DFT results

1. Ta4BeB3 [Pmm2], (111) surface, slab: large: BEEF-vdW, on RPBE's structures adsorption energy of O by BEEF-vdW -2.74 eV
2. Sc5Sb4S [I4/mmm, no. 139], (001) face: BEEF-vdW, on RPBE's structures adsorption energy of O by BEEF-vdW -0.34 eV
3. TaMo [Cmmm, no. 65], (010) face: BEEF-vdW, on RPBE's structures adsorption energy of O by BEEF-vdW -2.20 eV, adsorption energy of N by BEEF-vdW -1.73 eV, adsorption energy of N less that of O by BEEF-vdW 0.47 eV
4. Ho3Ag4Sn4 [Immm, no. 71], (121) face: BEEF-vdW, on RPBE's structures adsorption energy of O by BEEF-vdW -1.65 eV, adsorption energy of OOH by BEEF-vdW 1.80 eV, adsorption energy of O less that of OOH by BEEF-vdW -3.45 eV
5. YPdSi [Pmmn, no. 59], (021) face: BEEF-vdW, on RPBE's structures adsorption energy of O by BEEF-vdW -1.99 eV
6. Sc4CSb2 [I4/mmm], (001) surface: BEEF-vdW, on RPBE's structures adsorption energy of O by BEEF-vdW -0.98 eV
7. MnPtZn2 [Fm-3m], (110) surface, slab: large: BEEF-vdW, on RPBE's structures adsorption energy of O by BEEF-vdW -0.45 eV
8. SmPd5As [P4/mmm, no. 123], (001) face: BEEF-vdW, on RPBE's structures adsorption energy of O by BEEF-vdW 1.29 eV, adsorption energy of CO by BEEF-vdW -0.84 eV, adsorption energy of O less that of CO by BEEF-vdW 2.13 eV
9. Ta2Cr2C3 [R-3m, no. 166], (10-17) face, slab: large: BEEF-vdW, on RPBE's structures adsorption energy of O by BEEF-vdW -1.42 eV
10. ScTiN2 [R-3m, no. 166], (10-14) face: BEEF-vdW, on RPBE's structures adsorption energy of O by BEEF-vdW -0.10 eV
11. Mn3Al2B2 [Cmmm, no. 65], (061) face: BEEF-vdW, on RPBE's structures adsorption energy of O by BEEF-vdW -1.41 eV, adsorption energy of OOH by BEEF-vdW 2.97 eV, adsorption energy of O less that of OOH by BEEF-vdW -4.37 eV
12. ScRhSb [F-43m, no. 216], (110) face, slab: large: BEEF-vdW, on RPBE's structures adsorption energy of O by BEEF-vdW -1.46 eV
13. Mn2RhSn3 [Cmmm], (001) surface: BEEF-vdW, on RPBE's structures adsorption energy of O by BEEF-vdW -0.34 eV
14. Ti3Ge [I-4, no. 82], (110) face: BEEF-vdW, on RPBE's structures adsorption energy of O by BEEF-vdW -3.13 eV
15. CrB-type LaGa, (010) face: BEEF-vdW, on RPBE's structures adsorption energy of O by BEEF-vdW -1.92 eV
16. Zr2N [P42/mnm, no. 136], (110) face: BEEF-vdW, on RPBE's structures adsorption energy of O by BEEF-vdW -3.21 eV
17. ZrMoN [P4/nmm], (001) surface: BEEF-vdW, on RPBE's structures adsorption energy of O by BEEF-vdW 0.31 eV
18. Mn2Ni5Ge [Pbam, no. 55], (041) face: BEEF-vdW, on RPBE's structures adsorption energy of O by BEEF-vdW 1.22 eV
19. Mo3Se4 [R-3, no. 148], (10-11) face: BEEF-vdW, on RPBE's structures (remark: relaxed again to a volume 10% larger than its try's) adsorption energy of O by BEEF-vdW 0.35 eV, adsorption energy of OOH by BEEF-vdW 3.11 eV, adsorption energy of O less that of OOH by BEEF-vdW -2.77 eV
20. lanthanum monogermanide [Cmcm, no. 63], (021) face: BEEF-vdW, on RPBE's structures adsorption energy of O by BEEF-vdW -2.69 eV
21. xifengite (Fe5Si3), (0001) face: BEEF-vdW, on RPBE's structures adsorption energy of O by BEEF-vdW -0.62 eV
22. Pd2Te [Pnma, no. 62], (100) face, slab: large: BEEF-vdW, on RPBE's structures adsorption energy of O by BEEF-vdW 1.731 eV
23. ThCo2Ge2 [I4/mmm, no. 139], (103) face: BEEF-vdW, on RPBE's structures adsorption energy of O by BEEF-vdW -1.64 eV
24. Fe3Si [Fm-3m], (110) surface: BEEF-vdW, on RPBE's structures adsorption energy of O by BEEF-vdW -0.83 eV
25. PdSbTe [P213], (100) surface, slab: large: BEEF-vdW, on RPBE's structures adsorption energy of O by BEEF-vdW 1.23 eV, adsorption energy of CO by BEEF-vdW -0.30 eV, adsorption energy of O less that of CO by BEEF-vdW 1.53 eV
26. PrPt3B [P4mm, no. 99], (111) face: BEEF-vdW, on RPBE's structures adsorption energy of O by BEEF-vdW -0.80 eV, adsorption energy of OOH by BEEF-vdW 2.58 eV, adsorption energy of O less that of OOH by BEEF-vdW -3.38 eV
27. Hf5ZnSb3 [P63/mcm, no. 193], (10-10) face: BEEF-vdW, on RPBE's structures adsorption energy of O by BEEF-vdW -3.08 eV
28. ScTaN2 [P63/mmc, no. 194], (10-10) face: BEEF-vdW, on RPBE's structures adsorption energy of O by BEEF-vdW -2.65 eV
29. C54-titanium disilicide, (131) face, slab: large: BEEF-vdW, on RPBE's structures adsorption energy of O by BEEF-vdW -1.79 eV
30. Mn2Fe3Al4 [C2/m], (100-1) surface, slab: large: BEEF-vdW, on RPBE's structures (remark: relaxed again into space group I4/mmm) adsorption energy of O by BEEF-vdW -1.18 eV, adsorption energy of OOH by BEEF-vdW 2.86 eV, adsorption energy of O less that of OOH by BEEF-vdW -4.04 eV
31. L12 Fe3Ge, (111) face: BEEF-vdW, on RPBE's structures adsorption energy of O by BEEF-vdW -0.37 eV
32. Pt5S4 [P21/c, no. 14], (001) face: BEEF-vdW, on RPBE's structures adsorption energy of O by BEEF-vdW 1.56 eV, adsorption energy of OOH by BEEF-vdW 3.96 eV, adsorption energy of O less that of OOH by BEEF-vdW -2.40 eV